| Compound | Space group | System | Functional | Remark | Log10 of the permeability in atoms/(m s) (100 °C) | Log10 of the permeability in atoms/(m s) (400 °C) | Log10 of the permeability in atoms/(m s) (800 °C) |
|---|---|---|---|---|---|---|---|
| platinum | Fm-3m | diffusion of interstitial Br, Br2 pressure of 1 bar, dilute limit assumed, compound phases excluded | PBEsol + harmonic transition-state theory on rescaled r2SCAN geometries and vibrations | not checked against measurements; run without spin, though r2SCAN would give the crystal moments; the small cell strains the interstitial, raising its energy; the small cell strains the saddle, raising its energy | -83.0 | -38.3 | -17.5 |
| Al3Ni2 | P-3m1 | diffusion of interstitial F, fast-diffusion direction, which lies in the (001) plane, HF/H2 atmosphere at 1 bar per gas, dilute-limit model excluding compound formation | r2SCAN+rVV10 + harmonic transition-state theory on rescaled r2SCAN geometries and vibrations | not checked against measurements; the barrier within one plane is at rougher settings; one saddle of the network is mostly a move of host atoms, with an assumed prefactor; one hop wasn't confirmed by a DFT saddle, so a barrier may be higher; reaching this path from the most stable site may cost more | 1.1 | 8.5 | 12.0 |
| columbium carbide | Fm-3m | diffusion of interstitial B, exposed to B2H6 and H2 at 1 bar each, extrapolated from infinite dilution, ignoring compound formation | r2SCAN+rVV10 + harmonic transition-state theory on rescaled r2SCAN geometries and vibrations | not checked against measurements; the defect's cell may have distorted, which slightly raises its energy | -31.8 | -5.3 | 7.1 |
| pentatitanium trisilicide | P63/mcm | diffusion of interstitial F, along [001], where transport is fastest, 1 bar F2 atmosphere, treated as an ideal dilute solution without compound formation | r2SCAN + harmonic transition-state theory | not checked against measurements; beyond the dilute limit, so only a formal value | 49.2 | 35.0 | 28.5 |
| titanium | P63/mmc | diffusion of interstitial N, fast-diffusion direction, which lies in the (001) plane, NH3/H2 atmosphere at 1 bar per gas, dilute-limit model excluding compound formation | PBEsol + harmonic transition-state theory on rescaled r2SCAN geometries and vibrations | the same calculation in r2SCAN missed its lab check on diffusivities; beyond the dilute limit, so only a formal value | 36.2 | 30.9 | 28.7 |
| Pd2Si | P-62m | Cl migration by the interstitial mechanism, on the way Cl takes a site of Pd and pushes that atom out, in the fastest direction, nearly isotropic, under 1 bar each of HCl and H2, as if the solution stayed dilute and no compound formed | RPBE + harmonic transition-state theory on rescaled r2SCAN geometries and vibrations | not checked against measurements; the whole cell distorts at a saddle, so it may depend much on the cell's size; the small cell strains the saddle, raising its energy; the barrier within one plane is at rougher settings; one hop wasn't confirmed by a DFT saddle, so a barrier may be higher; a lower path may have been missed | -53.1 | -21.8 | -6.9 |
| WC | P-6m2 | F migration by the interstitial mechanism, on the way F takes a site of C and pushes that atom out, in the fastest direction, along [001], under 1 bar each of HF and H2, as if the solution stayed dilute and no compound formed | RPBE + harmonic transition-state theory on rescaled r2SCAN geometries and vibrations | not checked against measurements; a lower path may have been missed | -103.2 | -49.2 | -24.1 |
| vanadium disilicide | P6222 | diffusion of interstitial S, kick-out of Si by S, fastest direction within the (001) plane, 1 bar each of H2S and H2, dilute limit, no compound formation | PBEsol + harmonic transition-state theory on rescaled r2SCAN geometries and vibrations | not checked against measurements; an unconverged hop may be higher; reaching this path from the most stable site may cost more | -56.6 | -22.9 | -7.2 |